- Bi2La4O9 (P1): r2SCAN meta-GGA frequency of the most intense Raman mode 84 1/cm, Raman peak area percent (strongest line) 11, Raman scattering efficiency S of the strongest mode 110 ×10⁻⁹ per cm per sr, Raman efficiency summed over all modes 950 ×10⁻⁹ per cm per sr, orientationally averaged clamped-ion permittivity 4.08
- Ag3InAs2O8 (C2/m): r2SCAN meta-GGA enthalpy of formation -1.11 eV/atom
- AlIn2F9 (P321), p-type carriers: HSE06 + spin-orbit coupling maximum PF/τ at room temperature 28 ×10¹⁰ W/(m K² s), maximum PF/τ at 600 K 32 ×10¹⁰ W/(m K² s), maximum PF/τ at 900 K 31 ×10¹⁰ W/(m K² s)
- CoLa2BaS5 (I4/mcm): r2SCAN meta-GGA F_vib including zero-point energy at 50 K 31 meV atom⁻¹, F_vib including zero-point energy at 100 K 26 meV atom⁻¹, F_vib including zero-point energy at 200 K 6 meV atom⁻¹, F_vib including zero-point energy at 298 K -25 meV atom⁻¹, F_vib including zero-point energy at 600 K -163 meV atom⁻¹, F_vib including zero-point energy at 1000 K -405 meV atom⁻¹
- K2LiN3H6 (P42/m), p-type carriers: r2SCAN + spin-orbit coupling (remark: The holes are so heavy that they may hop rather than move in bands, which the calculation assumes) Seebeck coefficient α for a doping density of 1e+18/cm³ at 900 K 850 μV K⁻¹, Seebeck coefficient α for a doping density of 1e+19/cm³ at 900 K 651 μV K⁻¹, Seebeck coefficient α for a doping density of 1e+20/cm³ at 900 K 453 μV K⁻¹, Seebeck coefficient α for a doping density of 1e+21/cm³ at 900 K 254 μV K⁻¹
- La4K5Si4O16F (I-4): r2SCAN meta-GGA (remark: without LO-TO splitting) highest phonon wavenumber at q = 0 (without LO–TO splitting) 939 1/cm
- GaEr3S6 (Cmc21): r2SCAN meta-GGA enthalpy of formation -2.01 eV/atom
- La2Al4O9 (Pbam), holes: r2SCAN + spin-orbit coupling (remark: The holes are so heavy that they may hop rather than move in bands, which the calculation assumes) Seebeck coefficient α for a doping density of 1e+18/cm³ at 900 K 846 μV K⁻¹, Seebeck coefficient α for a doping density of 1e+19/cm³ at 900 K 647 μV K⁻¹, Seebeck coefficient α for a doping density of 1e+20/cm³ at 900 K 449 μV K⁻¹, Seebeck coefficient α for a doping density of 1e+21/cm³ at 900 K 250 μV K⁻¹
- CuBa2AsO (P21/m): r2SCAN+rVV10 specific heat at constant volume at 298 K 0.276 J/g·K
- Ni3Mo2O11Te (C2/m): r2SCAN+U and HSE06 strongest IR peak position 598 1/cm, IR intensity of the most intense mode 2492 km/mol, total infrared absorption intensity 12366 km/mol, highest polar longitudinal optical phonon frequency 984 1/cm
- ScY3O6 (R-3): r2SCAN meta-GGA hole Fröhlich coupling constant 4.8, electron Fröhlich coupling constant 1.9
- Ga2TeSe2 (I41md): r2SCAN and r2SCAN+rVV10 (remark: signs depend on the cell's orientation) r33^ion -0.17 pm/V, r13^ion -0.04 pm/V, r51^ion -0.39 pm/V